Ca2ZrTiO6 [P4/mmm] by MS2 -> m_e* 0.63 m0